Within DFT-HSE06, In₆P₅As (space group Pmm2) is found to have a computed bandgap energy of 1.16 eV.